Calculated properties

initially bare rutile TiO2(110), after adsorbing 7.8 HBr per nm², 1.15 nm² cell | r2SCAN+rVV10 (remark: a rebuilt layer, which a real surface needn't reach; sensitive to the slab's thickness) | mean QTAIM (Bader) atomic charge of surface Ti in the modified surface, 1 added Br attached: 2.30 e